Simulation summary

formula & space group & case & theory & work function Φ [eV] & experimental value \\
\hline
awaruite (FeNi₃) & - & (111) face, film 8.1 angstroms in thickness & DFT (PBEsol) & 5.17 & - \\
C40 VSi₂ & P6₄22, hexagonal & (0001) face, film 10.6 angstroms in thickness & DFT (PBEsol) & 4.19 & VSi2 (P6222): work function 3.2 eV (298 K) \\
Co₂Cu & P3̄m1, trigonal & (112̄0) face, film 6.2 angstroms in thickness & DFT (PBEsol) & 4.54 & - \\
IrCoGeSi & P2₁, monoclinic & (001) face, film 14.1 angstroms in thickness & DFT (PBEsol) & 4.80 & - \\